Calculated properties

Au<sub>2</sub>Cu<sub>3</sub>InSn<sub>6</sub> [R-3, No. 148], (11-20) surface, 7.5 Å thick film
functional: r2SCAN meta-GGA
D(E) averaged from about 0.2 eV below to about 0.2 eV above E<sub>F</sub>: 0.418 states/eV per atom